Formula & Symmetry & System & Theory & Remark & Result \\
\hline
amorphous In-Ga-Zn oxide (In:Ga:Zn = 2:3:1) & - & O atom (bonded to 2 In and 2 Zn; 3.72 Å from the defect) at an O vacancy (charge 0; the missing O was bonded to 1 In and 2 Ga; nearest metals In at 1.6 Å, Ga at 1.8 Å, Ga at 2.1 Å, In at 2.9 Å and In at 3.6 Å) & HSE06 on r²SCAN geometries & such values missed their lab check; a learned potential made the glass & NQCC C_Q for ¹⁷O -1.92 MHz \\
anatase TiO2 co-doped with 1 B substituting for Ti and 1 interstitial H per 8 formula units & - & most stable arrangement identified, P1 cell fully relaxed at 0 GPa, ideal anatase axis convention with a ≤ b & r²SCAN+rVV10 & this method missed its lab check; the cell is polar, so this may be a frozen ferroelectric's response & soft-mode dielectric strength normalised to the sum over all polar phonons (E ∥ c) 0.15 \\
GeSe glass & - & reaction Ge-Ge + CH3OH → Ge-OCH3 + H-Ge of one molecule with one Ge-Ge bond, at one 2.52 Å Ge–Ge bond chosen for both a low-energy transition state and a low-energy product, with the attacked Ge bonded to 3 Se and 1 Ge and the leaving Ge bonded to 2 Se and 2 Ge at 96°, 102° and 140° to the bond & r²SCAN+rVV10 & this method missed its lab check on reaction energies; a learned potential made the glass & ΔG of reaction at 25 °C, 1 bar per gas 1.10 eV; ΔG of reaction at 400 °C, 1 bar per gas 1.79 eV; ΔG of reaction at 900 °C, 1 bar per gas 2.66 eV \\
aqueous conversion of [Cr(C2H8NO)(OH)(H2O)4]³⁺ (octahedral, quartet, ligand bound by 1 alcohol OH, protonated at amine N and coordinated alcohol O) to [Cr(C2H7NO)(H2O)4]³⁺ (octahedral, quartet, ligand bound by 1 alcohol OH and 1 amine N, protonated at coordinated alcohol O) & - & balanced by liquid water; ligand, in any protonation state: ethanolamine & PBE0-D3(BJ)/SMD//B3LYP-D4 with no outer waters & not checked against measurements & standard Gibbs energy change (ΔG°, 25 °C) 1.7 kJ/mol \\
interstitial O near the interface of SiO2 on 4H-SiC(11-20) & - & 0.0 Å into the amorphous SiO2 from interface 1, bonded to 3 Si at charge +2, bonded to 2 Si at charge -2 & HSE06 & one site in one model; one charge is only metastable; the defect moves or rebonds away from this site; this method missed its lab check; includes rebonding & vertical charge transition level (charge -1 to 0) above the valence-band maximum of 4H-SiC 0.21 eV; energy gained by relaxing the defect in charge state 0 from the geometry of charge state -1 3.32 eV; ΔQ = (Σ mi ΔR_i²)^½ between charge states 0 and -1 14.9 amu^½ Å \\
HfO2 & Pca21 & Lu on Hf's site, charge 0, spin 1/2, about C1 symmetry, nucleus: Lu with 7 O at 2.13 to 2.43 Å, part of the defect, 4.66 Å from the atom with the most spin & HSE06 & a lower, rearranged state exists; the defect's images may have set the spin's place; the electron may be partly the host's own & net spin within the atom's Voronoi cell 0.005 electrons; atomic p spin population ρp (PAW sphere) 0.002 electrons; d-orbital spin population in the atom's PAW sphere 0.001 electrons; f-orbital spin population in the atom's PAW sphere 0.005 electrons \\
2×1-reconstructed Ge(001), otherwise H-terminated & - & reaction B2H6(g) → BH3* + BH3(g) (dissociative adsorption; one BH3 stays on the Ga atom) at the two atoms of one dimer (bare Ge and bare Ga), surface supercell of 2.56 nm² & RPBE//r²SCAN+rVV10 & r2SCAN+rVV10 missed its lab check on barriers; the products lie above the transition state; the saddle covers only part of the step & forward reaction barrier from the adsorbed state 0.45 eV; relative energy of the transition state (zero = separated reactants) 0.60 eV; energetic span of the reaction path, desorption included (largest rise from any state to a later one) 0.90 eV \\
hydroxylated (101) face of α-cristobalite SiO2 with 4.9 OH nm⁻² present as single silanols & - & band of the Si-O stretch of OH bonded to Si (mixed with the motion of the slab's own bonds; bend of OH bonded to Si; 5 modes per cell) at the reacting site before the step O-Hf(C5H5)(OH)2* + H2O → O-Hf(OH)3* + CpH (earlier: HfCp(NMe2)3 binds at O-H and loses NMe2 as HNMe2, then H2O replaces the grafted group's NMe2 with OH, releasing HNMe2 (twice)), simulation cell of 1.6 nm² & rev-vdW-DF2 & not checked against measurements & IR intensity per cell with the field normal to the surface 250 km/mol \\
uncovered (0001) face of cobalt & - & F atom (bonded to N; one of 3 alike) of intact adsorbed NF3, θ = 1.19 nm⁻² & PBEsol ΔSCF on r²SCAN+rVV10 geometries & not checked against measurements; at best metastable, as a reacted form is lower & F 1s BE shift (after adding the work function of the surface without adsorbates, reference: F attached to N in NF3 vapor) -3.83 eV \\
bare Al(111) & - & C atom (in CH3; bonded to 3 H, and to Al of the surface; one of 2 alike) of the adsorbed product of the step AlMe2* → AlMe* + Me* (earlier: AlMe3 monomer dissociates at its bond to Me), coverage 0.91 per nm² & r²SCAN on r²SCAN+rVV10 geometries & the product may have lower forms & initial-state Bader charge of C (no core hole) -0.76 e; Bader charge of C with the core hole (hole charge included) -1.35 e; Bader electrons gained by the adsorbate upon core-hole creation (overestimates the charge transfer) 0.62 \\
a single Na adatom on Rh(111) & - & - & r²SCAN+rVV10 & this method missed its lab check on barriers; the slab's magnetism may be an artefact & hopping diffusion barrier E_hop along the lowest-barrier direction 0.013 eV \\
hexagonal La2O3, clean (0001) surface & - & etch step *OH + *OH → *O + H2O(g) (H2O forming from OH and a neighbouring OH; once the site has reacted with 2 HF), in-plane cell area of 1.20 nm² & rev-vdW-DF2//r²SCAN+rVV10 & not checked against measurements; other bonds change too; the initial surface may have a lower form & reaction energy to separated products 1.15 eV; reaction energy to the adsorbed products, before desorption 0.43 eV \\
amorphous indium-zinc oxide (1:3 In:Zn) & - & O atom (bonded to 1 In and 3 Zn; 3.32 Å from the defect) at an O vacancy with one H 3.4 Å away (charge -1; as H on metal; the missing O was bonded to 3 In and 1 Zn; the metals nearest to the vacant site are In at 1.7 Å, Zn at 2.0 Å, Zn at 2.2 Å, Zn at 2.7 Å and Zn at 3.0 Å) & LAK on r²SCAN geometries & such values missed their lab check; a learned potential made the glass; it may ionize in a larger cell; metals trap two of the electrons, and in HSE06 such forms are almost never as stable as charge +1 & NQCC C_Q for ¹⁷O 2.86 MHz \\
aqueous oxidation of the Si-H bond of SiH(CH3)2-H (a cluster model of hydrogen-rich SiC or SiCO) by HO2⁻ & - & extra explicit H2O: 3, etchant: 1 mol/L, mechanism: one-step oxidation & r²SCAN-D4/SMD//B3LYP-D4 & this method missed its lab check & ΔG(separated reactants → reactant complex) at 25 °C 18.0 kJ/mol; transition-state Gibbs free energy relative to separated reactants, Si-O and H-O formation, Si-H and O-O cleavage and H transfer at 25 °C 49.3 kJ/mol; Gibbs free energy of the product complex relative to the separated reactants at 25 °C -425.5 kJ/mol \\
amorphous indium-gallium oxide (1:5 In:Ga) & - & O atom (bonded to 1 In and 2 Ga; 3.97 Å from the defect) at interstitial H (charge +1; as a hydroxyl; nearest metals Ga at 2.4 Å, Ga at 2.5 Å, Ga at 2.6 Å, In at 2.8 Å and Ga at 2.8 Å) & HSE06 on r²SCAN geometries & such values missed their lab check; a learned potential made the glass; the sign means little, as η is near 1 & NQCC C_Q for ¹⁷O 4.64 MHz \\
Au & Fm-3m & interstitial Au at the 1/2⟨110⟩ edge dislocation, Burgers vector 1/2⟨110⟩, line along ⟨112⟩, glide plane (111), one defect per 10.0 Å of line & PBEsol & - & lowest-energy site to core center distance 3.1 angstrom; percentage excess in Voronoi volume at its preferred site in the pristine core 3.4 % \\